Calculated properties

[HSE] CrGaS₂I₂, two-dimensional structure: calculated band gap = 1.59 eV